Task: estimate the RPBE + harmonic transition-state theory on rescaled rev-vdW-DF2 geometries and vibrations result for migration of the Cl atom deeper into Rh at its (110) surface (1.6 chlorine atoms per square nanometre, from its most stable site on the surface to its most stable site 2.15 to 4.3 Å down) (remark: not checked against measurements; a lower route may have been missed).
Answer: log10 k (k in s⁻¹) at 200 °C -69.8, log10 k (k in s⁻¹) at 300 °C -55.6 and log10 k (k in s⁻¹) at 400 °C -45.6